Calculated properties

* strontium manganese hafnium oxide (Sr₃MnHf₂O₉) (space group P-3m1, No. 164): r2SCAN with spin–orbit coupling m_orb(Mn) for M ∥ [−0.14 −0.29 1] -0.021 μB
* Y5Ge3 (space group P63/mcm): r2SCAN interstitial electron count per f.u. 0.34
* ferrielectric CuInP₂S₆: r2SCAN with spin–orbit coupling undoped conductivity σ divided by scattering time τ at 900 K 6.2e-05 ×10¹⁸ per Ω m s
* barium calcium silicide (Ba₃CaSi₂) (space group Ibam, No. 72), point defect Hᵢ: HSE06 charge-state transition level (+1/−1) referenced to the VBM 0.21 eV, charge-state transition level (+1/−1) under the CBM 0.13 eV
* Pd₄Pt₄Al intermetallic (space group I4/mmm, No. 139): r2SCAN EFG asymmetry parameter η at the Pd site 0.88, main component Vzz of the EFG tensor at Pt -0.72 ×10²¹ V/m², EFG asymmetry parameter η at the Pt site 0.54
* calcium bismuth phosphide (Ca₅BiP₂) (space group I4/mcm, No. 140): HSE06 computed min. direct gap 0.97 eV, computed energy gap including spin-orbit interaction 0.74 eV
* Ni2IrB (space group Cmcm), 193Ir Mössbauer spectrum: r2SCAN QS(Ir) 1.20 mm/s, main component Vzz of the EFG tensor at Ir 7.76 ×10²¹ V/m², EFG asymmetry parameter η at the Ir site 0.16
* cesium bismuth molybdenum oxide (Cs₅BiMo₄O₁₆) (space group C2/c, No. 15), point defect Bi(Mo), 8f site at (0.21, 0.31, 0.64), most favorable growth conditions for the defect: r2SCAN with HSE06 band edges formation energy at the VBM for charge state +3 0.42 eV, formation energy at the VBM for charge state +2 1.42 eV
* Cu₃Al(100)/PbSe(111) Schottky contact: r2SCAN+rVV10 with HSE06 band edges (remark: this method failed a lab check: a barrier's change between two metals on one substrate) n-type SBH 0.11 eV, p-type SBH 0.04 eV
* BaAuZn₂ intermetallic (space group R3m, No. 160): r2SCAN main component Vzz of the EFG tensor at Au 32.6 ×10²¹ V/m², EFG asymmetry parameter η at the Au site 0.00
* Ba₃Pt₂Zn₉ intermetallic (space group Immm, No. 71): r2SCAN main component Vzz of the EFG tensor at Pt 24.5 ×10²¹ V/m², EFG asymmetry parameter η at the Pt site 0.04
* yttrium iridium silicide (Y₃Ir₂Si₂) (space group Pbcm, No. 57), Mössbauer hyperfine parameters of 193Ir: r2SCAN QS(Ir) 5.33 mm/s, main component Vzz of the EFG tensor at Ir 34.4 ×10²¹ V/m², EFG asymmetry parameter η at the Ir site 0.17
* Sc3PbB (space group Pm-3m), holes: HSE06 with spin–orbit coupling thermoelectric power (TEP) at 600 K with doping of 1e+18 per cubic centimetre 24 uV/K, thermoelectric power (TEP) at 600 K with doping of 1e+19 per cubic centimetre 25 uV/K, thermoelectric power (TEP) at 600 K with doping of 1e+20 per cubic centimetre 33 uV/K, thermoelectric power (TEP) at 600 K with doping of 1e+21 per cubic centimetre 70 uV/K
* strontium magnesium iridium oxide (Sr₂MgIrO₆) (space group Fm-3m, No. 225): r2SCAN paramagnetic Curie–Weiss temperature -573 K
* Pd₄Pt intermetallic (space group R-3m, No. 166): r2SCAN with spin–orbit coupling magneto-crystalline anisotropy energy density K_MCA 3.11 MJ/m³, E_MAE 0.29 meV per magnetic atom, magnetocrystalline anisotropy field μ₀H_A 27 T, hardness parameter κ 6.88, BH_max limit 16 kJ/m³
* Nb3MoMn2 (space group P4/mmm): r2SCAN AFM ordering temperature (TN) 1160 K, molecular-field ordering temperature 1410 K, paramagnetic Curie–Weiss temperature 1090 K, magnon bandwidth 494 meV, spin-wave velocity along the fastest direction 47 km/s
* BaCoSn (space group P4/nmm): r2SCAN with spin–orbit coupling magneto-crystalline anisotropy energy density K_MCA 0.034 MJ/m³, E_MAE 0.018 meV per magnetic atom
* copper niobium oxide (CuNbO₃) (space group P2₁/c, No. 14), point defect Ti(Nb), at the defect's most favorable μ limit: r2SCAN with HSE06 band edges (remark: further charges may be stable) defect formation enthalpy with the Fermi energy at midgap 0.10 eV
* bismuth manganese oxide (BiMn₃O₈) (space group P4₃32, No. 212): r2SCAN magnon bandwidth 123 meV
* TaFe4Al3 (space group P4/mmm): r2SCAN with spin–orbit coupling magneto-crystalline anisotropy energy density K_MCA 0.43 MJ/m³, E_MAE 0.069 meV per magnetic atom
* cubic La₂O₃: GW (G0W0@r2SCAN) computed electronic band gap 5.3 eV; vs experiment: La2O3 (C-form, Ia-3): optical gap 5.6 eV (film, onset of strong absorption, UV absorption edge)
* Sc₄Ni₃Ir intermetallic (space group Pmmm, No. 47): r2SCAN main component Vzz of the EFG tensor at Ir -5.90 ×10²¹ V/m², EFG asymmetry parameter η at the Ir site 0.54, absolute value of the nuclear quadrupole coupling constant of iridium 116 MHz, highest NQR transition frequency for Ir 61.0 MHz
* BaAu2Ga (space group Pnma), 197Au Mössbauer spectrum: r2SCAN QS(Au) -3.60 mm/s, main component Vzz of the EFG tensor at Au -31.5 ×10²¹ V/m², EFG asymmetry parameter η at the Au site 0.70
* CoPd₉Cu₂ intermetallic (space group P4/mmm, No. 123): r2SCAN with spin–orbit coupling magneto-crystalline anisotropy energy density K_MCA 0.44 MJ/m³, E_MAE 0.47 meV per magnetic atom, magnetocrystalline anisotropy field μ₀H_A 3.8 T, hardness parameter κ 2.58, BH_max limit 17 kJ/m³